Computed values

We ran r2SCAN+rVV10 on HfTeSe4 (space group C2/m) and found that its bulk modulus is 32 GPa.
We ran r2SCAN meta-GGA on Ca2AuAl3 (space group P63/mmc) and found that its bulk modulus is 72 GPa.
We ran r2SCAN+U on Cu3Co4ZrO12 (space group Im-3) and found that its bulk modulus is 248 GPa.
We ran r2SCAN meta-GGA on Rb2Al2Si3O10 (space group Fdd2) and found that its bulk modulus is 30 GPa.
When ZnMnAs2O7 (space group P21/c) is calculated with r2SCAN+U, the bulk modulus is 118 GPa.
We ran r2SCAN meta-GGA on SmCoSi2 (space group Cmcm) and found that its bulk modulus is 130 GPa.
We ran r2SCAN+rVV10 on MgCd4Se5 (space group I-4) and found that its bulk modulus is 53 GPa.
When PdAgZnGa (space group F-43m) is calculated with r2SCAN meta-GGA, the bulk modulus is 132 GPa.
When thallium periodate (space group I41/a) is calculated with r2SCAN meta-GGA, the bulk modulus is 27 GPa.
We ran r2SCAN meta-GGA on ordered ZrVGe0.5Si0.5 (space group P4mm) and found that its bulk modulus is 144 GPa.
We ran r2SCAN meta-GGA on Nb3Mo3Al2 (space group R32) and found that its bulk modulus is 199 GPa.
We ran r2SCAN+rVV10 on Gd5Sb3 (space group P63/mcm) and found that its bulk modulus is 66 GPa.